Computed values

formula	space group	theory	remark	result
tetragonal HfCu2Al5	I4/mmm, no. 139	DFT-r2SCAN	metallic, and in good metals electrons carry most of the heat	K/μ 1.61; longitudinal speed of sound 6.04 km/s; transverse sound velocity 3.52 km/s; Debye velocity 3.91 km/s; Debye temp. 473 K; minimal lattice thermal conductivity (k_min) 1.2 W/m·K
Rb3Ge2Br7	P21/c	r²SCAN+rVV10	-	electron effective mass for density of states calculations 2.9 m0; NC (300 K) 1.3e+20 cm^-3; ΔE to next CB 0.00 eV; mh* 3.5 m0; density-of-states mass md* for holes 4.3 m0; effective density of states at the valence band edge at room temperature 2.2e+20 cm^-3
orthorhombic K3Hg2	Immm, no. 71	DFT-r2SCAN	-	V/N 41.9 Å3/atom
monoclinic Cs2TcBr4Cl2	C2/m, no. 12	r²SCAN+rVV10	-	CBM effective mass 16.00 m0
RbCdGaF6	Imma	DFT-HSE06	-	calculated minimum direct energy gap 6.34 eV; calculated fundamental gap including spin–orbit effects 6.33 eV
orthorhombic Zr2Au3Zn5	Cmc21, no. 36	DFT-r2SCAN	-	N_4d(EF) of Zr in states/(eV·Zr atom) 1.16; N_5d(EF) of Au in states/(eV·Au atom) 0.073; N_3d(EF) of Zn in states/(eV·Zn atom) 0.009
hexagonal BaFe3Ge2	P63/mmc, no. 194	DFT-r2SCAN	-	electron occupation of the 4p subshell per germanium atom 3.5; germanium 4p band centre (filled states only, Fermi level at zero) -2.99 eV
monoclinic RbErP2O7	P21/c, no. 14	DFT-r2SCAN	-	elastic modulus c46 -2.1 GPa
trigonal BiCo(PO4)2	P-3m1, no. 164	r²SCAN+U	-	P–O nearest-neighbor distance 1.52 angstrom; Co–O nearest-neighbor distance 1.97 angstrom; Bi–O nearest-neighbor distance 2.49 angstrom
triclinic Sr2Pt7O18	P-1, no. 2	DFT-r2SCAN	-	Pt–O nearest-neighbor distance 1.94 angstrom; Sr–O nearest-neighbor distance 2.63 angstrom
triclinic SrIn(BF4)F2	P1, no. 1	r²SCAN+rVV10	-	absolute value of eQV_zz/h at the indium nucleus 369 MHz; highest NQR transition frequency for In 60.2 MHz; main component Vzz of the EFG tensor at B 0.39 ×10²¹ V/m²; asymmetry parameter of the electric field gradient at B 0.33; absolute value of eQV_zz/h at the boron nucleus 0.386 MHz; highest NQR transition frequency for B 0.197 MHz
monoclinic cadmium formate dihydrate (C2H6CdO6)	P21/c, no. 14	r²SCAN+rVV10 shifted to the HSE06 gap	-	long-wavelength index of refraction 1.54; ε_inf 2.38; refractive index at 589 nm 1.56; long-wavelength refractive-index anisotropy 0.073; double refraction for 589 nm light 0.077; V-number 58
Ag6(TeO6)(O2)	R-3	DFT-r2SCAN	-	V/N 13.9 Å3/atom
triclinic TlMo2O2Cl7	P-1, no. 2	r²SCAN+U+rVV10	-	mean Bader atomic volume of thallium 29.9 Å³; mean Bader atomic volume of molybdenum 11.6 Å³; mean Bader atomic volume of oxygen 18.0 Å³; mean Bader atomic volume of chlorine 27.8 Å³
Sc4CoRu3	I4/mmm	DFT-r2SCAN	-	bulk modulus B 131 GPa
monoclinic Ag4Zn2Al5	C2/m, no. 12	DFT-r2SCAN	metallic, and in good metals electrons carry most of the heat	K/μ 2.10; longitudinal speed of sound 4.91 km/s; transverse sound velocity 2.65 km/s; Debye velocity 2.96 km/s; Debye temp. 346 K; minimal lattice thermal conductivity (k_min) 0.88 W/m·K
rhombohedral CaSn2Bi2	R-3m, no. 166	r²SCAN+rVV10	-	CIELAB lightness 83; a* 0.00; b* coordinate in CIELAB colour space -5; CIELAB chroma C* 5
Cs2MoI5Br	I4mm	r²SCAN+U+rVV10	-	DOS at the Fermi level (SOC included) 0.60 per eV per atom
cubic Co2VSi	Fm-3m, no. 225	DFT-r2SCAN	-	bulk modulus B 242 GPa
orthorhombic Nb3AuGa2	Cmmm, no. 65	DFT-r2SCAN	-	ρλ along the worst axis 25.8 ×10⁻¹⁶ Ω m²
MnCoGe	P-62m	DFT-r2SCAN	metallic, and in good metals electrons carry most of the heat	K/μ 1.76; longitudinal speed of sound 5.52 km/s; transverse sound velocity 3.14 km/s; Debye velocity 3.49 km/s; Debye temp. 446 K; minimal lattice thermal conductivity (k_min) 1.2 W/m·K
monoclinic Pd8Ga2As	C2/m, no. 12	DFT-r2SCAN	-	imaginary part of the dielectric constant due to interband transitions at 3 eV 12; imaginary part of the dielectric constant due to interband transitions at 5 eV 6.2
BaBi(PO4)2	P-3	r²SCAN shifted to the HSE06 gap	-	ordinary-ray index of refraction at a wavelength of 589 nm 2.62; c-axis refractive index at 589 nm 2.96
monoclinic TaNbW	C2/m, no. 12	DFT-r2SCAN	-	N_5d(EF) of Ta in states/(eV·Ta atom) 0.77; N_4d(EF) of Nb in states/(eV·Nb atom) 0.76; N_5d(EF) of W in states/(eV·W atom) 0.85